Within rev-vdW-DF2, one adsorbed Co atom on the bare (110) surface of GaAs (remark: the same calculation in r2SCAN+rVV10 missed its lab check on barriers; the adatom is metastable, as it's lower once it enters or rearranges the surface; it may sink or react before it hops; it lies within the top layers, so is no ordinary adatom; the saddle lies beneath the surface) is found to have an activation energy for surface diffusion by hopping, second-lowest-barrier direction of 0.669 eV.

one adsorbed Au atom on the bare (110) surface of InAs was studied in r2SCAN+rVV10 (remark: this method missed its lab check on barriers; the adatom is metastable, as it's lower once it enters or rearranges the surface; a lower route may have been missed; the saddle lies beneath the surface; the program warned about an electronic state), where its activation energy for surface diffusion by hopping, second-lowest-barrier direction equals 0.871 eV.

Within rev-vdW-DF2, one Sb adatom on unpassivated Si(100) with buckled Si–Si dimers in a p(2×2) arrangement (remark: the same calculation in r2SCAN+rVV10 missed its lab check on barriers; the search for paths was incomplete; the adatom is metastable, as it's lower once it enters or rearranges the surface; probably depends on the cell's size) is found to have an activation energy for surface diffusion by hopping, second-lowest-barrier direction of 0.859 eV.